DFT results

r2SCAN+rVV10 run on W(110)-(2×1)-O (0.5 ML, threefold hollow sites), H2 adsorbed, supercell area of 1.13 nm² finished: d_min(H_molecule–W_surface) = 3.40 Å, Bader charge of the adsorbate = 0.00 e